Computed values

Sc2InGaO6 (R3), Cd substituting for In, 1 in 4 by PBEsol → ΔE_sub 3.0 eV